* EuAg2Si2 (space group I4/mmm, no. 139): GGA-PBE magnetic moment 0.00 Bohr magnetons per atom
* GdHfN2 (space group R-3m, no. 166): GGA-PBE magnetic moment 0.00 Bohr magnetons per atom
* Fr2ZrAs2 (space group Cmc21, no. 36): r2SCAN+rVV10 magnetic moment 0.00 Bohr magnetons per atom
* NiMnAc2O6 (space group Fm-3m, no. 225): PBE+U magnetic moment 0.50 Bohr magnetons per atom